compound, space group, system, theory, result
beta-silicon nitride, P6₃/m, uniaxial strain ∥ [1-100]: +1%, PET-OMat-S (machine-learned potential), strain energy per atom 1.014 meV atom⁻¹; applied uniaxial stress (σ > 0 for tension) 3.141 GPa
Rb₄ZrSe₄, P-43m, "(110) in-plane biaxial strain of +2%, no out-of-plane cell relaxation", GGA-PBEsol, strain energy per atom 2.904 meV atom⁻¹; mean in-plane stress (negative in compression) 0.625 GPa
In₃NPAs, Imm2, sheared by +4.5% between the [010] and [001] axes, GGA-PBEsol, strain energy per atom 5.454 meV atom⁻¹; τ 1.728 GPa
ordered In₀.₅AlGa₀.₅O₃, R3, +3% biaxial strain parallel to (0001), r²SCAN, strain energy per atom 26.64 meV atom⁻¹; mean in-plane stress (negative in compression) 14.16 GPa
tetragonal bismuth chloride oxide, -, uniaxial strain ∥ [001]: -2%, MACE-MPA-0+D3(BJ) (machine-learned potential), strain energy per atom 1.023 meV atom⁻¹; applied uniaxial stress (σ > 0 for tension) -0.927 GPa
In2Al2N3As, Pm, +2.25% shear strain between [100] and [010], GGA-PBEsol, strain energy per atom 1.078 meV atom⁻¹; τ 1.001 GPa
YZrCl₂, -, "2D sheet, both in-plane lattice constants changed by +1.2%", PET-MAD-S 1.6 (machine-learned potential), strain energy per atom 2.453 meV atom⁻¹; average in-plane stress (tensile positive) 1.150 N/m
TaNbC, P-3m1, +1.5% biaxial strain parallel to (11-20), GGA-PBE, strain energy per atom 9.198 meV atom⁻¹; mean in-plane stress (negative in compression) 6.874 GPa
In2Au2O3S3, C2, "+2% biaxial strain in the (100) plane, other dimensions held", SevenNet-0 (machine-learned potential), strain energy per atom 3.757 meV atom⁻¹; mean in-plane stress (negative in compression) 1.577 GPa
ordered W₀.₅Mo₀.₅S₂, P-6m2, +3% biaxial strain parallel to (0001), PET-OMAD-S+D3(BJ) (machine-learned potential), strain energy per atom 27.09 meV atom⁻¹; mean in-plane stress (negative in compression) 8.397 GPa
GeSiN2O, Cc, -1.5% biaxial strain in the (001) plane, PET-OMAD-S (machine-learned potential), strain energy per atom 4.005 meV atom⁻¹; mean in-plane stress (negative in compression) -3.124 GPa
chalcopyrite silver indium diselenide, I-42d, +2% biaxial strain parallel to (001), DFT-LDA, strain energy per atom 2.920 meV atom⁻¹; mean in-plane stress (negative in compression) 0.870 GPa
Hf₂MoMnAl₂, Amm2, +1% biaxial strain parallel to (010), PET-OMat-S (machine-learned potential), strain energy per atom 2.487 meV atom⁻¹; mean in-plane stress (negative in compression) 2.385 GPa
PdAuSn₈, C222, +0.75% biaxial strain parallel to (001), GGA-PBE, strain energy per atom 0.613 meV atom⁻¹; mean in-plane stress (negative in compression) 0.623 GPa
ordered MoSe₀.₅Te₁.₅, Imm2, -1% biaxial strain parallel to (010), rev-vdW-DF2, strain energy per atom 2.582 meV atom⁻¹; mean in-plane stress (negative in compression) -1.649 GPa
ordered Hf₀.₅Zr₀.₅O₂, I4₁/a, uniaxial strain ∥ [001]: +0.5%, SevenNet-l3i5 (machine-learned potential), strain energy per atom 0.210 meV atom⁻¹; applied uniaxial stress (σ > 0 for tension) 1.153 GPa